| compound | space group | functional | result |
|---|---|---|---|
| triclinic GeSiSO3 | P1 | MACE-MPA-0 (machine-learned potential) | Hill-averaged shear modulus GH 23.92 GPa; Young's modulus (Voigt–Reuss–Hill average) 56.77 GPa; highest zone-center phonon frequency of the computed cell 910.5 cm⁻¹; mixing energy relative to GeSiO4 and GeSiS4 in the I-4 structure 47.43 meV per atom; Hill-averaged Poisson ratio 0.186; vL (polycrystal) 4.666 km/s |
| zinc-blende SiSn | - | DFT-PBEsol | Hill-averaged shear modulus GH 38.39 GPa; Young's modulus (Voigt–Reuss–Hill average) 95.35 GPa; C11 98.41 GPa; C12 43.16 GPa; C44 47.85 GPa; Hill-averaged Poisson ratio 0.242 |